First-principles data

* cubic intermetallic SrLa3Ru (Pm-3m, No. 221): r2SCAN meta-GGA volume 37.4 Å³/atom